Computed values

Q: What does r2SCAN+rVV10 give for BSi2P (I-42d, tetragonal) (at 4 GPa)?
A: The theoretical minimum direct band gap is 0.472 eV.

Q: What does LDA give for Mo2InGaO8 (Imm2, orthorhombic) (remark: doubtful: it includes the strain energy of another functional's geometry)?
A: The enthalpy of mixing ΔH_mix from the I41md end members MoGaO4 and MoInO4 is 5.849 meV atom⁻¹.

Q: What does HSE06 give for Be2AuGaSe4 (I-42m, tetragonal)?
A: The density is 6.055 g/cm^3, the average nearest-neighbor distance ⟨dNN⟩ is 2.326 Å, the a is 5.476 Å, the c-axis length is 10.99 Å and the average of the 4 shortest interatomic distances from the Au site is 2.558 Å.

Q: What does SCAN give for Mg3Ga (Pm-3m, cubic)?
A: The volume is 20 Å3/atom.

Task: estimate the r2SCAN result for KNaCa2Br6 (R3).
Answer: electron band mass 0.36 m_e

Task: estimate the PET-MAD-S 1.6 (machine-learned potential) result for Cs2MgI4 (I4/mmm, tetragonal).
Answer: elastic constant C44 6.26 GPa, polycrystalline Poisson's ratio ν (Hill average) 0.240, longitudinal sound speed in the polycrystalline material 2.400 km/s, S-wave velocity of the polycrystalline material 1.404 km/s and Debye temperature derived from elastic moduli 128.7 K

Q: What does PBEsol give for MoIr5Al4 (P4/mmm, tetragonal)?
A: The theoretical E_gap is 0.0 eV.

Q: What does r2SCAN give for AuPbAsO4 (P-1, triclinic)?
A: The εs is 13.

Q: What does HSE06+D3(BJ) give for Sc2SiGeSe6 (R3, rhombohedral) (-4.5% biaxial strain in the (0001) plane) (remark: without LO-TO splitting)?
A: The highest-frequency Γ mode without LO–TO splitting is 485 cm-1.

Task: estimate the PBEsol result for TaWTi2C4 (Pmm2, orthorhombic) (remark: without LO-TO splitting).
Answer: highest-frequency Γ mode without LO–TO splitting 701 cm-1

Task: estimate the PET-MAD-S 1.6 (machine-learned potential) result for ZrTiSb (P4/nmm, tetragonal).
Answer: elastic constant C44 24.49 GPa and polycrystalline Poisson's ratio ν (Hill average) 0.386

Q: What does PBEsol give for In4Al4NAs7 (R3m) (at 3 GPa)?
A: The softest optical mode frequency at q = 0 (negative if unstable) is 24.30 cm-1.

Task: estimate the PBEsol result for Cd2Ge2AsP3 (C2, monoclinic) (+2% uniaxial strain along [100], other dimensions held).
Answer: theoretical E_gap 0.4 eV

Q: What does HSE06 give for beta-MoB (Cmcm, orthorhombic) (-0.5% biaxial strain in the (010) plane) (remark: without LO-TO splitting)?
A: The highest-frequency Γ mode without LO–TO splitting is 712 cm-1.

Task: estimate the HSE06 result for Pb2LaNbO6 (I4/m, tetragonal) (on the lattice of Ba2LaNbO6).
Answer: average nearest-neighbor distance ⟨dNN⟩ 2.176 Å and average of the 8 shortest interatomic distances from the Pb site 2.859 Å

Q: What does HSE06 give for PtGeSe (Pca21, orthorhombic)?
A: The theoretical E_gap is 0.9 eV.